trigonal SrGe<sub>2</sub>Te<sub>3</sub> [No. 164], lattice parameters set to SrSn<sub>2</sub>Te<sub>3</sub> values
functional: DFT (r2SCAN)
softest optical mode frequency at q = 0 (negative if unstable): -99.59 1/cm
direction-averaged optical dielectric constant: 15.98
isotropically averaged refractive index n(λ → ∞): 3.998

orthorhombic Ta<sub>3</sub>Ru<sub>4</sub>Cu [No. 47], +4.5% uniaxial deformation along [001]
functional: DFT (r2SCAN)
softest optical mode frequency at q = 0 (negative if unstable): 76.46 1/cm

Na2AlGaS4 [I-4]
functional: AM05
softest optical mode frequency at q = 0 (negative if unstable): 94.94 1/cm

Mg3Te2Se [Immm]
functional: DFT (r2SCAN)
softest optical mode frequency at q = 0 (negative if unstable): 47.99 1/cm

tetragonal AuGaTe<sub>2</sub> [No. 122], lattice parameters set to AgGaTe<sub>2</sub> values
functional: DFT-PBEsol
softest optical mode frequency at q = 0 (negative if unstable): 25.02 1/cm

cubic BeCd<sub>3</sub>S<sub>4</sub> [No. 215], ε<sub>biax</sub> = -0.5% in the (001) plane
functional: DFT-PBEsol
softest optical mode frequency at q = 0 (negative if unstable): 54.06 1/cm
direction-averaged optical dielectric constant: 6.141
isotropically averaged refractive index n(λ → ∞): 2.478
birefringence Δn (n<sub>e</sub> − n<sub>o</sub>): 0.008

rhombohedral Zr<sub>2</sub>InN [No. 166], lattice parameters set to Ti<sub>2</sub>InN values
functional: MACE-MPA-0 (machine-learned potential)
softest optical mode frequency at q = 0 (negative if unstable): 114.5 1/cm

rhombohedral Pd<sub>3</sub>Si<sub>2</sub> [No. 166]
functional: DFT-PBEsol
softest optical mode frequency at q = 0 (negative if unstable): 64.35 1/cm

monoclinic Zn<sub>2</sub>BN<sub>2</sub>Cl [No. 15]
functional: DFT-PBEsol
softest optical mode frequency at q = 0 (negative if unstable): 66.83 1/cm
direction-averaged optical dielectric constant: 4.469
isotropically averaged refractive index n(λ → ∞): 2.114

rhombohedral Pb<sub>4</sub>MgS<sub>5</sub> [No. 166]
functional: DFT-PBEsol
softest optical mode frequency at q = 0 (negative if unstable): 34.93 1/cm

InAl3N4 [P3m1], +2% uniaxial strain along [0001]
functional: DFT (r2SCAN)
softest optical mode frequency at q = 0 (negative if unstable): 98.61 1/cm
average κ<sub>L</sub> at 300 K: 95.04 W/(m·K)
lattice thermal conductivity perpendicular to the c axis at 300 K: 120.2 W/(m·K)
lattice contribution to the c-axis thermal conductivity at 300 K: 44.67 W/(m·K)
average lattice thermal conductivity of the isotopically pure crystal at 300 K: 95.59 W/(m·K)

cubic barium iron tantalate [No. 225], lattice parameters set to Ba<sub>2</sub>AlTaO<sub>6</sub> values
functional: hybrid DFT (HSE06)
softest optical mode frequency at q = 0 (negative if unstable): 136.9 1/cm